Calculated properties

compound & symmetry & case & theory & remark & result \\
\hline
thermal ALD of Cu on Cu(111) from Cu(hfac)(vtms), then O3, then H2 & - & doses: 10 Pa for 2 s then 100 Pa for 10 s then 100 Pa for 10 s, with 5 s purges, hfac: hexafluoroacetylacetonate, vtms: vinyltrimethylsilane, SiC5H12 & a mean-field microkinetic model on r2SCAN+rVV10//rev-vdW-DF2 (worse than guessing on published processes) & this model missed its lab check; a ligand's loss in the gas isn't simulated, so a lack of growth or a window may be false; the model has no sink for the precursor's carbon, so any that stays limits growth; saturation is unsure, as dense layers rebuild the surface; self-limited growth & net Cu growth per cycle (200 °C) 0.75 atoms/nm²; net Cu growth per cycle (300 °C) 1.9 atoms/nm²; net Cu growth per cycle (400 °C) 1.7 atoms/nm² \\
S-doped BP (F-43m, 6.7×10²⁰ cm⁻³, 1.56% of P sites substituted) & - & regularly spaced neutral dopants, constrained to the pristine r2SCAN cell, no SO coupling & LAK on r2SCAN geometries & the same calculation in HSE06 missed its lab check & calculated change in the band gap on doping (between the host-like band edges) -0.024 eV \\
Ga vacancy near the Al₂O₃/Ga-terminated GaAs(001) interface & - & 0.8 Å into the GaAs from interface 1, the upper cation-terminated (001) face of GaAs against Al₂O₃, site bonded to 2 As + 2 O & HISS & one site in one model; a metastable level in HSE06; the same calculation in HSE06 missed its lab check & transition level above valence band of GaAs (0/-1) 0.14 eV \\
splitting of adsorbed SiHI₃ into adsorbed SiI₃ and one hydrogen adatom on the silicon-terminated (210) face of HfSi (axis lengths b < c < a) & - & - & optB88-vdW//rev-vdW-DF2 & not checked against measurements; an adsorbate has partly split & reaction energy (each species adsorbed separately) -0.45 eV \\
AlN(0001), with three F for every four top Al atoms & - & reaction Al(OCH3)* + F* + Si(CH3)3(OCH3)(g) → Al(OCH3)2* + SiF(CH3)3(g) at a top Al atom (originally bonded to 3 N and 3 F), 1.33 nm² cell & RPBE//r2SCAN+rVV10 & not checked against measurements; a state may be metastable; the polar slab has an unscreened field & reaction energy of the ligand's uptake -0.27 eV \\
one P atom on free-standing monolayer h-BN, single B vacancy with 3 rim atoms replaced by O & - & - & transition-state theory on r2SCAN+rVV10 & not checked against measurements; bonds of the sheet break open; the atom probably desorbs more easily than it passes; assumes that the spin changes freely; rough, by a factor of ten or more; no tunnelling & log10 of the rate of crossing the barrier through the sheet in s⁻¹ (from where it lands, 25 °C) -29.3; log10 of the prefactor for crossing the barrier through the sheet in s⁻¹ (from where it lands, 25 °C) 10.1; log10 of the rate of crossing the barrier through the sheet in s⁻¹ (from where it lands, 400 °C) -7.2; log10 of the prefactor for crossing the barrier through the sheet in s⁻¹ (from where it lands, 400 °C) 10.2 \\
aqueous hydrolysis of the silicon–nitrogen bond by H2O in silicon nitride modeled as the Si(OH)₃-NHSiH₃ cluster & - & associative pathway in pure water, 2 extra explicit H2O & ωB97M-V/SMD//B3LYP-D4 & this method missed its lab check; the change with temperature is unreliable; ωB97M-V's Si-N barriers are far below those from measured etch rates & Gibbs energy barrier at 80 °C (largest rise from the reactants or any minimum reached first) 104.2 kJ/mol; log10 of the Eyring rate per bond in s⁻¹ (80 °C, in pure water) -2.5; Gibbs energy barrier at 160 °C (largest rise from the reactants or any minimum reached first) 120.0 kJ/mol; log10 of the Eyring rate per bond in s⁻¹ (160 °C, in pure water) -1.5 \\
LaCl₃ (101̄0) surface & - & ligand transfer Cl* + H(Me2amd) → Me2amd* + HCl (Me2amd = N,N'-dimethylacetamidinate), which hands Me2amd to a top La atom (originally bonded to 8 Cl), 1.96 nm^2 surface supercell & r2SCAN+rVV10 & - & N-La distance at the transition state (a bond that the reaction forms) 2.45 Å; H-Cl distance at the transition state (a bond that the reaction forms) 1.50 Å; H-N distance at the transition state (a bond that the reaction breaks) 1.32 Å; Cl-La distance at the transition state (a bond that the reaction breaks) 4.09 Å; lower bound on the transition state's imaginary frequency 82 cm-1 \\
(111) superlattice composed of the perovskites BaTiO₃ and BaSnO₃ & - & 2/2 cation-layer stacking, stress-free & DFT (PBEsol) & not checked against measurements & energy relative to 0.5 perovskite BaTiO3 + 0.5 perovskite BaSnO3 4.2 meV per formula unit \\
zinc-blende GaP & F-43m & Nb on Ga's site, charge +1, spin 1/2, about D2d symmetry, nucleus: Nb with 4 P at 2.42 Å, part of the defect and with the most spin & DD-PBE0 on HSE06 geometries & not checked against measurements & quadrupole coupling eQVzz/h of ⁹³Nb -45.4 MHz \\
ZnO in the flat-layer P6_3/mmc-type hexagonal structure (planarity imposed), with Li on 4.17% and Sc on 4.17% of cation sites & - & zero stress, one Zn₄₄Li₂Sc₂O₄₈ special quasirandom structure (SQS) & DFT-LDA & not checked against measurements & energy relative to the wurtzite phase 94.1 meV per formula unit \\
amorphous InGaZnO_x (In/Ga/Zn molar ratio 2/1/2) & - & O atom (neighbours Ga at 1.88 Å (which has 5 O), Zn at 2.04 Å (4 O), In at 2.18 Å (4 O), In at 2.25 Å (6 O); 2.43 Å from the defect) at an O vacancy (charge +2; the missing O was bonded to 2 In and 1 Zn; nearest metals In at 1.7 Å, In at 2.4 Å, Zn at 2.8 Å, Ga at 3.1 Å and Zn at 3.5 Å) & LAK ΔSCF on r2SCAN geometries & not checked against measurements; a learned potential made the glass; without the cell's charged background, about 0.2 eV higher per unit of positive charge & core-level O 1s binding-energy shift (relative to its element's mean in the defect-free film) 0.75 eV \\
wurtzite gallium mononitride & P6₃mc & nearest-neighbor V_N–S_N pair, M_tot = 1 μ_B at q = +1, M_tot = 0 μ_B at q = 0 & HISS & such values missed their lab check & emission width at 0 K (hole capture at charge 0) 0.41 eV \\
As3≡Ga• dangling bond near the Al₂O₃/In₀.₅Ga₀.₅As(110) interface & - & 1.2 Å into the In0.5Ga0.5As from interface 1, the upper (110) face of In0.5Ga0.5As against Al2O3, total charge 0, reaction: Ga-H → bare Ga + H in a nearby bond & RPBE & one path at one site in one model; the bonds that change differ from those named; an end point may not be fully relaxed; not checked against measurements & forward barrier 1.30 eV \\
corundum (aluminum(III) oxide) & - & nearest-neighbor Zr_Al–Zr_Al pair, global-minimum configuration found for each charge state & DD-r2SCAN & the spin is unsure; not checked against measurements & lowest principal value of the elastic dipole (positive if it expands the crystal) (charge 0) 29.3 eV; middle principal value of the elastic dipole (positive if it expands the crystal) (charge 0) 45.9 eV; highest principal value of the elastic dipole (positive if it expands the crystal) (charge 0) 45.9 eV \\
the aqueous cleavage of the Si-O bond of SiH(CH3)2-OSiH3 (a cluster model of a silylated oxide or low-k film) by HF2⁻ & - & 3 further explicit waters, etchant at 1 mol/L, associative path & ωB97M-V/C-PCM//B3LYP-D4 & this method missed its lab check & Gibbs energy of the reactant complex relative to the separated reactants (25 °C) 39.3 kJ/mol; Gibbs energy of the first transition state relative to the separated reactants (Si-F forms, 25 °C) 84.9 kJ/mol; Gibbs energy of the intermediate relative to the separated reactants (adduct, 25 °C) 53.3 kJ/mol; Gibbs energy of the second transition state relative to the separated reactants (Si-O breaks and H transfer, 25 °C) 66.2 kJ/mol; Gibbs energy of the product complex relative to the separated reactants (25 °C) 41.5 kJ/mol \\
α-cristobalite SiO₂(101) surface with 4.9 single silanol groups per nm² & - & C atom (in CH2Zn; bonded to 2 H and Zn) of the adsorbed product of the step O-ZnMe* + H → O-Zn(CH2)* + H2 (earlier: ZnMe2 binds at O-H and loses Me as CH4), adsorption density 0.61 nm⁻² & r2SCAN on r2SCAN+rVV10 geometries & the product may have lower forms & Bader charge of C (ground state) -0.47 e; local spin moment of C (ground state) 0.46 μB \\
amorphous InGaZnO_x (In/Ga/Zn molar ratio 1/1/4) & - & random atom, defects: none & HSE06 ΔSCF on r2SCAN geometries & not checked against measurements; a learned potential made the glass & core-level O 1s binding-energy shift (relative to its element's mean in the defect-free film, highest of 48 sites) 0.86 eV; scatter (1σ) of the core-level O 1s binding-energy shift (over 48 sites) 0.35 eV; core-level O 1s binding-energy shift (relative to its element's mean in the defect-free film, mean over the 3 sites where it's bonded to 2 Ga and 1 Zn) 0.48 eV; core-level O 1s binding-energy shift (relative to its element's mean in the defect-free film, mean over the 11 sites where it's bonded to 1 Ga and 2 Zn) -0.10 eV; core-level O 1s binding-energy shift (relative to its element's mean in the defect-free film, mean over the 3 sites where it's bonded to 2 In and 2 Zn) -0.20 eV \\
HfSiO4 & I41/amd & Pt on Hf's site, in the growth that favours it most, with chemical potentials relative to the elements of 0 eV for Pt and -9.45 eV for Hf & r2SCAN with HSE06 band edges + a polaron self-interaction correction & not checked against measurements & formation energy with Fermi level at valence band top (charge +1) 2.56 eV \\
interstitial O near the interface of amorphous ZrO2 on amorphous Al2O3 & - & 4.4 Å into the amorphous ZrO2 from interface 2, bonded to 2 O + 1 Zr at charge +2, bonded to 3 Zr at charge -2 & hybrid DFT (HSE06) & one site in one model; this method missed its lab check & isotropic O-17 hyperfine coupling of the atom with the most spin (charge state -1) -45.1 MHz \\
glassy GaF₃ & - & reaction Ga(C2H5)2* + F* → Ga vacancy + GaF(C2H5)2(g) at a top Ga atom (originally bonded to 5 F), 1.39 nm^2 surface supercell & HSE06-D3(BJ)//r2SCAN+rVV10 & not checked against measurements; a state may be metastable; one site of one small amorphous model & desorption energy of the etch product 2.30 eV \\
amorphous InGaZnO_x (In/Ga/Zn molar ratio 2/1/3) & - & O atom (neighbours Zn at 1.95 Å (which has 4 O), Zn at 1.99 Å (4 O), Zn at 2.05 Å (4 O), Ga at 2.14 Å (4 O); 2.55 Å from the defect) at an O vacancy holding one H (charge +1; as H on metal; the missing O was bonded to 2 In, 1 Ga and 1 Zn; nearest metals Ga at 1.7 Å, In at 2.2 Å, In at 2.5 Å, Zn at 2.5 Å and Ga at 3.2 Å) & DFT (r2SCAN) & not checked against measurements; a learned potential made the glass; without the cell's charged background, about 0.2 eV higher per unit of positive charge; with the core hole its sign may differ & initial-state O 1s binding-energy shift (relative to its element's mean in the defect-free film) 0.24 eV; initial-state O 1s binding-energy shift (relative to the same atom without the defect) 0.38 eV \\
bare β-Ga2O3(010) & - & reaction Ga(OiPr)3* + 3 H* (on O) → Ga vacancy holding 3 H + Ga(OiPr)3(g) at a top Ga atom (originally bonded to 3 O), 1.37 nm² cell & RPBE//r2SCAN+rVV10 & not checked against measurements; the surface is metastable, as it has a lower form & desorption energy of the etch product 1.72 eV \\
reaction Ir(MeCp)(cod)* → Ir(cod)* + (MeCp)* on Ir(111) precovered with 5.6 NH per nm² & - & 1.61 nm² cell, cod: 1,5-cyclooctadiene & harmonic transition-state theory on RPBE//rev-vdW-DF2 & the layer has a lower arrangement that the search missed; the search may have missed a lower arrangement of the layer; DFT didn't follow the whole path; may be too fast, as any rise to the separated fragments isn't counted & log10 of the reaction probability per collision from the gas (300 °C, if the layer doesn't block it) -32.9 \\
pseudomorphic Al0.25Ga0.75N on GaN(0001) & - & N atom (bonded to 4 Ga at 1.92 to 1.97 Å; 3.2 Å from the defect's centre; 4.2 Å into the GaN from the interface at the Ga face (0001) of GaN) at an N vacancy (charge -1; 4.2 Å into the GaN from the interface at the Ga face (0001) of GaN) in a stack & hybrid DFT (HSE06) & one small model of the interface; the alloy is an ordered stand-in & intrinsic-atomic-orbital (IAO) charge of N (ground state) -0.85 e \\
coplanar F_S–V_S defect pair in 2D 2H-WS₂ (free-standing monolayer) & - & - & rev-vdW-DF2 & not checked against measurements & formation energy when neutral (from F2 gas and α-S) 2.68 eV \\
Mg_Ir at the Σ3 (112)[11̄0] STGB in CsCl-type IrAl & - & 1 solute atom per 0.88 nm² & RPBE & not checked against measurements & Rice-Wang change in the work of separation per solute atom (negative if embrittling) (solute at its most stable site on either fracture surface) -1.79 eV \\
fluorinated monoclinic HfO2(001), with 7.6 bridging F per nm² & - & surface Hf atom (bonded to 4 O and 2 F, and to As of the adsorbate; 1.0 Å below the adsorbate-free surface's top heavy atom) beside intact adsorbed AsH3, coverage 0.95 per nm² & r2SCAN ΔSCF on r2SCAN+rVV10 geometries & its lab check passed, but had no case like this; one of several forms of this termination; the surface is metastable, as it has a lower form; less sure for a transition metal in a compound & core-level Hf 4f7/2 binding-energy shift (relative to the substrate's own line) 0.02 eV; initial-state part of the Hf 4f7/2 shift (relative to the substrate's own line) -0.17 eV; final-state (screening) part of the Hf 4f7/2 shift (relative to the substrate's own line) 0.19 eV \\
interstitial F in the subsurface of Co/Si-terminated CoSi(100) & - & least tightly bound of 4 adsorbed F per cell (5.1 per nm²), incorporated at its most favorable site up to 2.15 Å into the slab, with the others kept on the surface & r2SCAN+rVV10 on rescaled rev-vdW-DF2 geometries & the same calculation in rev-vdW-DF2 missed its lab check on pure metals; the slab may have a lower magnetic state & energy relative to F on the surface 4.88 eV \\
atomic Al adsorbed on Al/Co-terminated CoAl(110) precovered with 6.6 O per nm² & - & cell cross-section 0.91 nm^2 & rev-vdW-DF2 & this method missed its lab check on clean surfaces & formation energy (against Al(s)) -0.93 eV; change in adsorption energy from the clean surface (positive if weaker) -0.37 eV \\
C on O's site with added H near the interface of amorphous SiO2 on amorphous InGaZnO4 & - & 1.2 Å into the amorphous SiO2 from interface 1 & hybrid DFT (HSE06) & one site in one model; its depth differs with its charge & net spin moment (charge state +1) 0.00 μB \\
amorphous Si₂₈B₆P₄O₇₅ (BPSG, 3 B : 2 P : 14 Si) & - & reaction P-O + CH3OH → P-OCH3 + H-O of one molecule with one P-O bond, one bond selected for low product energy, r = 1.57 Å, CN(attacked P) = 4 O, CN(leaving O) = 1 P + 1 Si, angle at the leaving atom 151° & PBE0-D3(BJ) on r2SCAN+rVV10 geometries & the glass is a bond-switching model & calculated gap of the cell at Γ (before the molecule comes) 7.81 eV; calculated gap of the cell at Γ (with the molecule beside it, before it reacts) 6.48 eV; calculated gap of the cell at Γ (in the product) 7.88 eV \\